LDA gives tetragonal Hf0.5Zr0.5O2:Al,P (P42/nmc, 6.25% Al and 6.25% P relative to all cations) (zero stress, one Hf14Zr14Al2P2O64 special quasirandom structure (SQS)) (remark: the same calculation in r2SCAN+rVV10 missed its lab check; the tetragonal cell is distorted, and is tetragonal only on average) a relative energy with respect to the ferroelectric Pca2_1 phase of -102.6 meV per formula unit.

r²SCAN predicts that antipolar Hf0.5Zr0.5O2 (orthorhombic, Pbca, No. 61) with site occupancies of 3.12% Sc (cation) and 1.56% H (anion) (zero stress, one Zr16Hf15ScO63H special quasirandom structure (SQS)) (remark: not checked against measurements) has a relative energy with respect to the ferroelectric Pca2_1 phase of -9.6 meV per formula unit.

GGA-PBEsol gives antipolar Pbca Hf0.5Zr0.5O2 co-doped with 3.12% Al and 3.12% Gd on the cation sublattice and charge-compensated by 1.56% vacancies on the O sublattice (zero stress, one Hf15Zr15AlGdO63 special quasirandom structure (SQS)) (remark: not checked against measurements) a relative energy with respect to the ferroelectric Pca2_1 phase of -15.1 meV per formula unit.

r²SCAN predicts that Ba/Ta co-doped orthorhombic Pbcn Hf0.5Zr0.5O2 with 3.12% Ba and 6.25% Ta on the cation sites (zero stress, one Zr15Hf14Ta2BaO64 special quasirandom structure (SQS)) (remark: not checked against measurements) has a relative energy with respect to the ferroelectric Pca2_1 phase of 27.4 meV per formula unit.

GGA-PBEsol gives C-doped monoclinic ZrO2 (P21/c) with C on 1.56% of anion sites and charge-compensating vacancies on 1.56% of O sites (variable-cell relaxation to zero stress, Zr32CO62 supercell) (remark: not checked against measurements) a relative energy with respect to the ferroelectric Pca2_1 phase of -61.7 meV per formula unit.

r²SCAN gives vacancy-compensated Pr-doped Hf0.5Zr0.5O2 (monoclinic, P21/c) with 18.8% Pr on cation sites and 4.69% vacancies on O sites (zero stress, one Hf13Zr13Pr6O61 special quasirandom structure (SQS)) (remark: not checked against measurements; the polar phase is strongly distorted; the monoclinic phase is strongly distorted) a relative energy with respect to the ferroelectric Pca2_1 phase of 25.2 meV per formula unit.

HSE06 on r2SCAN+rVV10 geometries gives vacancy-compensated Tb-doped ZrO2 (monoclinic, P21/c) with 6.25% Tb on cation sites and 1.56% vacancies on O sites (zero stress, one Zr30Tb2O63 special quasirandom structure (SQS)) (remark: not checked against measurements) a relative energy with respect to the ferroelectric Pca2_1 phase of -53.5 meV per formula unit.

r²SCAN gives Pbca-phase HfO2:Mg (Mg on 3.12% of cation sites) with compensating vacancies on 1.56% and further uncompensated vacancies on 1.56% of O sites (zero stress, one Hf31MgO62 special quasirandom structure (SQS)) (remark: not checked against measurements) a relative energy with respect to the ferroelectric Pca2_1 phase of -10.8 meV per formula unit.

GGA-PBEsol predicts that strontium and niobium co-doped ZrO2, antipolar orthorhombic phase (Pbca), at 6.25% and 12.5% of cation sites, respectively (zero stress, one Zr26Nb4Sr2O64 special quasirandom structure (SQS)) (remark: not checked against measurements) has a relative energy with respect to the ferroelectric Pca2_1 phase of -8.2 meV per formula unit.

r²SCAN predicts that tetragonal (P42/nmc) HfO2 with Si on 6.25% of the cation sites and Sn on 6.25% of the cation sites (stress-free, one quasi-random Hf28Si2Sn2O64 cell) (remark: the same calculation in r2SCAN+rVV10 missed its lab check; the polar phase is strongly distorted; the tetragonal cell is distorted, and is tetragonal only on average) has a relative energy with respect to the ferroelectric Pca2_1 phase of -32.9 meV per formula unit.

r2SCAN+rVV10 predicts that aluminum and chlorine co-doped monoclinic ZrO2 (P21/c) with cation-site and anion-site dopant fractions of 6.25% and 3.12% respectively (zero stress, one Zr30Al2O62Cl2 special quasirandom structure (SQS)) (remark: not checked against measurements) has a relative energy with respect to the ferroelectric Pca2_1 phase of -29.4 meV per formula unit.

r²SCAN gives tetragonal (P42/nmc) ZrO2 with Sr on 3.12% of the cation sites and Mo on 3.12% of the cation sites (stress-free, one quasi-random Zr30SrMoO64 cell) (remark: the same calculation in r2SCAN+rVV10 missed its lab check) a relative energy with respect to the ferroelectric Pca2_1 phase of 2.2 meV per formula unit.